Calculated properties

Task: estimate the r2SCAN result for a (010)-oriented surface of M-gadolinium orthotantalate.
Answer: ionization energy 7.66 eV

Task: estimate the r2SCAN result for a (010)-oriented surface of orthorhombic Ta29AsN50 (Amm2, orthorhombic).
Answer: ionization energy 5.08 eV

Q: What does r2SCAN+U+rVV10 give for a (201)-oriented surface of orthorhombic CaCu4O5 (Pmmn, orthorhombic)?
A: The ionization energy is 4.71 eV.

Q: What does r2SCAN give for a (110)-oriented surface of cubic K3BiS3 (P213, cubic)?
A: The ionization energy is 4.77 eV.

Q: What does r2SCAN give for a (0001)-oriented surface of trigonal MgPdTeO6 (P312, trigonal)?
A: The ionization energy is 8.35 eV.

Task: estimate the r2SCAN result for a (112)-oriented surface of tetragonal MnO (manganous oxide) (I-4m2, tetragonal).
Answer: ionization energy 4.16 eV

Q: What does r2SCAN give for a (001)-oriented surface of monoclinic SiSe2 (silicon(IV) selenide) (P21/c, monoclinic)?
A: The ionization energy is 6.08 eV.

Q: What does r2SCAN give for a (100)-oriented surface of orthorhombic KCuS (Pnma, orthorhombic)?
A: The ionization energy is 3.16 eV.

Q: What does r2SCAN+rVV10 give for a (010)-oriented surface of monoclinic CuGaTeS (Cc, monoclinic)?
A: The ionization energy is 5.20 eV.

Q: What does r2SCAN give for the (0001) surface of NaB3C2N2 (P-6)?
A: The ionization energy is 2.70 eV.

Task: estimate the r2SCAN result for the (110) surface of P4O6 (Cmcm).
Answer: ionization energy 7.10 eV

Task: estimate the r2SCAN+U+rVV10 result for a (103)-oriented surface of orthorhombic CuZrTiO5 (P212121, orthorhombic).
Answer: ionization energy 6.40 eV

Task: estimate the r2SCAN result for the (001) surface of RbV4O10 (P21/m).
Answer: ionization energy 3.86 eV

Task: estimate the r2SCAN result for the (201) surface of LiBa3Cu2Se2SF3 (Pmmn).
Answer: ionization energy 3.54 eV

Task: estimate the r2SCAN+rVV10 result for a (100)-oriented surface of orthorhombic KScGeO4 (Pnma, orthorhombic).
Answer: ionization energy 4.24 eV

Task: estimate the r2SCAN+U+rVV10 result for a (001)-oriented surface of triclinic Cs2Ni5Al2O6(AsO4)2 (P-1, triclinic).
Answer: ionization energy 3.24 eV

Task: estimate the r2SCAN result for a (10-1)-oriented surface of monoclinic Ba2Cu2ThS5 (C2/m, monoclinic).
Answer: ionization energy 4.94 eV

Task: estimate the r2SCAN+rVV10 result for a (11-20)-oriented surface of rhombohedral Ba2Sr2MgCdMo2O12 (R-3, rhombohedral).
Answer: ionization energy 5.68 eV

Q: What does r2SCAN give for a (130)-oriented surface of monoclinic Li5Ag4AuSc6In4O20 (C2/m, monoclinic)?
A: The ionization energy is 5.26 eV.

Q: What does r2SCAN give for the (010) surface of Mg4Mo6O15 (Fmm2)?
A: The ionization energy is 6.31 eV.

Task: estimate the r2SCAN result for the (010) surface of Li4WO5 (P-1).
Answer: ionization energy 5.96 eV

Q: What does r2SCAN+rVV10 give for the (10-2) surface of Rb8Ce2GdTaS12 (C2)?
A: The ionization energy is 4.48 eV.

Q: What does r2SCAN give for a (0001)-oriented surface of rhombohedral HfSi2P4 (R3m, rhombohedral)?
A: The ionization energy is 5.84 eV.

Q: What does r2SCAN give for a (001)-oriented surface of monoclinic SrBeF4 (strontium tetrafluoroberyllate) (P21/c, monoclinic)?
A: The ionization energy is 8.99 eV.

Task: estimate the r2SCAN+rVV10 result for a (100)-oriented surface of monoclinic AlTe (aluminium monotelluride) (C2/m, monoclinic).
Answer: ionization energy 4.97 eV

Task: estimate the r2SCAN result for the (011) surface of BaLaSiO3N (P212121).
Answer: ionization energy 3.76 eV

Task: estimate the r2SCAN result for a (100)-oriented surface of tetragonal Cs2PdSi5S12 (I4/mcm, tetragonal).
Answer: ionization energy 5.26 eV

Q: What does r2SCAN+rVV10 give for a (01-13)-oriented surface of trigonal Sr4Mg2Sb2S3 (P-3m1, trigonal)?
A: The ionization energy is 3.48 eV.

Q: What does r2SCAN give for a (110)-oriented surface of tetragonal LiWAsO6 (P42nm, tetragonal)?
A: The ionization energy is 8.20 eV.

Q: What does r2SCAN give for a (01-12)-oriented surface of rhombohedral Na4Sn2Ge3O12 (R-3c, rhombohedral)?
A: The ionization energy is 5.87 eV.

Task: estimate the r2SCAN result for a (001)-oriented surface of orthorhombic Hf2N2Po (Immm, orthorhombic).
Answer: ionization energy 4.85 eV

Task: estimate the r2SCAN result for a (0001)-oriented surface of rhombohedral Sc6MoO12 (R-3, rhombohedral).
Answer: ionization energy 6.98 eV